Simulation summary

GGA-PBEsol predicts that B<sub>6</sub>N<sub>3</sub>As<sub>2</sub>P (Cm, No. 8) (remark: doubtful: the cell and its end members may not have kept one structure) has a formation energy referenced to the Cm phases of B<sub>2</sub>NP and B<sub>2</sub>NAs of -9.499 meV atom⁻¹.